{"compound": "SrHOBr", "space_group": "P63mc", "method": "SevenNet-0 (machine-learned potential)", "lowest ω_opt(Γ) (< 0 if imaginary) [cm⁻¹]": 33.87}
{"compound": "MgHg₂SSe₂", "space_group": "Cmc2₁, orthorhombic", "method": "DFT (r2SCAN)", "lowest ω_opt(Γ) (< 0 if imaginary) [cm⁻¹]": 22.57}
{"compound": "V5MnFe4", "space_group": "P4/mmm", "method": "DFT (r2SCAN)", "remark": "doubtful", "lowest ω_opt(Γ) (< 0 if imaginary) [cm⁻¹]": 83.75}
{"compound": "Sn3SeTe2", "space_group": "P-3m1", "method": "optPBE-vdW", "lowest ω_opt(Γ) (< 0 if imaginary) [cm⁻¹]": -38.59}
{"compound": "MgSnCl6", "space_group": "R-3", "method": "DFT-PBEsol", "lowest ω_opt(Γ) (< 0 if imaginary) [cm⁻¹]": 85.49, "average ε∞": 3.814, "zero-frequency electronic refractive index (directional average)": 1.953}
{"compound": "Ni₄CoAl₅", "space_group": "P4/mmm, tetragonal", "method": "DFT-PBEsol", "lowest ω_opt(Γ) (< 0 if imaginary) [cm⁻¹]": 102.1}
{"compound": "C₃H₂₀Cl₂N₂O₅Pt", "space_group": "P1̄, triclinic", "system": "P = 1 GPa", "method": "MACE-MPA-0+D3(BJ) (machine-learned potential)", "lowest ω_opt(Γ) (< 0 if imaginary) [cm⁻¹]": -116.5}
{"compound": "ordered In₀.₆Sc₀.₄N", "space_group": "C2/m, monoclinic", "method": "PET-OMAD-S (machine-learned potential)", "lowest ω_opt(Γ) (< 0 if imaginary) [cm⁻¹]": 113.9}
{"compound": "Hf₃InC", "space_group": "Cmcm, orthorhombic", "method": "PET-OMat-S (machine-learned potential)", "lowest ω_opt(Γ) (< 0 if imaginary) [cm⁻¹]": 63.69}
{"compound": "ordered MnSe₀.₅Te₀.₅", "space_group": "P3m1, trigonal", "method": "HISS", "remark": "not the ground state", "lowest ω_opt(Γ) (< 0 if imaginary) [cm⁻¹]": 43.79}
{"compound": "Ni2CoSi", "space_group": "F-43m", "method": "DFT-PBEsol", "lowest ω_opt(Γ) (< 0 if imaginary) [cm⁻¹]": 198.0}
{"compound": "Co₂PtCu", "space_group": "P4mm, tetragonal", "method": "PET-OMat-S (machine-learned potential)", "lowest ω_opt(Γ) (< 0 if imaginary) [cm⁻¹]": 105.4}